Calculated properties

| compound | case | theory | remark | ordinary component of the high-frequency dielectric tensor, E ⊥ c | extraordinary component of the high-frequency dielectric tensor, E ∥ c |
|---|---|---|---|---|---|
| (Zn, Ti)-codoped w-GaN with Zn on 4.17% and Ti on 4.17% of cation sites | zero external stress, random alloy modelled by one Ga44Zn2Ti2N48 SQS | DFT-LDA | the same calculation in r2SCAN+rVV10 missed its lab check | 5.86 | 6.09 |
| B4-type AlN with 8.33% of its cation sites occupied by La, columnar dopant ordering along the c axis | Al44La4N48 supercell, zero stress | HSE | the same calculation in r2SCAN+rVV10 missed its lab check | 4.54 | 4.60 |
| (Sr, Si)-codoped w-GaN with Sr on 4.17% and Si on 4.17% of cation sites | zero external stress, random alloy modelled by one Ga44Sr2Si2N48 SQS | GGA-PBEsol | the same calculation in r2SCAN+rVV10 missed its lab check | 5.92 | 6.10 |
| (Zn, Zr)-codoped w-AlN with Zn on 25% and Zr on 25% of cation sites | zero external stress, random alloy modelled by one Al24Zn12Zr12N48 SQS | GGA-PBEsol | the same calculation in r2SCAN+rVV10 missed its lab check | 6.30 | 6.58 |